Calculated properties

Calculations on hexagonal GST with HSE06+D3 (remark: without spin-orbit coupling) yield a calculated energy gap of 0.00 eV. As measured, it has an optical gap of 0.5 eV (hexagonal).
With r²SCAN, we obtain for ordered YTe0.25Se0.75 (P63/mmc, #194) a density ρ of 5.93 g cm⁻³, a ΔE vs. competing phases of 6 meV/atom, a cohesive energy per atom of 5.20 eV/atom and an electronic density of states at the Fermi level N(E_F) of 0.38 per eV per atom.